HSE06 run on cubic Sc₂Pd (Fd3̄m), substitutional hafnium on the scandium site (Hf_Sc) (14-fold site), 1 in 16 finished: calculated energy of the lowest unoccupied state relative to the highest occupied state = 0.000 eV
HSE06 run on tetragonal SnSi₁₃ (I4̄m2), neutral missing silicon atom (v_Si) (site 3 of 7), 28-atom cell finished: calculated energy of the lowest unoccupied state relative to the highest occupied state = 0.000 eV